First-principles data

At the a tunnelling model on r²SCAN (VASP, relaxed) level, B for Si in plane 4 (site 4, with 4 Si as neighbours) at a contact of amorphous Ti0.50Si0.50 on Si, sample 9 shows a log10 of the contact resistivity in Ω cm² of -9.14.
At the r²SCAN level, a (10-12) grain boundary in Ru with a vacancy at the tight site shows a segregation energy per defect of -2.11 eV, a boundary energy of 1.65 J/m², an excess volume of 0.324 Å and a specific resistance of 0.4887 fΩ m².